{"formula": "V3C", "sg": "Pmmn", "case": "(100) surface plane, 6.2 Å film", "xc": "r²SCAN+D3(BJ)", "magnetization M [μ_B/atom]": 0.22}
{"formula": "Co2InAg3Cu4", "sg": "Amm2", "xc": "DFT (PBEsol)", "magnetization M [μ_B/atom]": 0.31}
{"formula": "ZrMn6Ge6", "sg": "P6/mmm", "case": "(10-11) surface, 11.5 Å film", "xc": "DFT (PBEsol)", "magnetization M [μ_B/atom]": 0.94}
{"formula": "Mn4FeNi5", "sg": "C2/m", "case": "(110) surface plane, 7.7 Å film", "xc": "DFT (r2SCAN)", "magnetization M [μ_B/atom]": 2.27}